{"formula": "CuMgNiO₃", "sg": "Cm, no. 8", "xc": "r²SCAN+U", "density [g cm⁻³]": 5.69, "decomposition energy (negative if stable) [meV atom⁻¹]": 46}